First-principles data

[r²SCAN] Ni2Pd2V (space group #12): density of states within about 0.2 eV of the Fermi level = 1.119 states/eV per atom
[PBEsol] Sn2CdHgSe4 (space group #12): density of states within about 0.2 eV of the Fermi level = 0.290 states/eV per atom
[mBEEF] Zn4LaSi3 (space group #123): density of states within about 0.2 eV of the Fermi level = 0.198 states/eV per atom
[rev-vdW-DF2] ordered In1.5Al0.5Se3 (space group #146), under biaxial strain of +0.75% in the (0001) plane: density of states within about 0.2 eV of the Fermi level = 0.132 states/eV per atom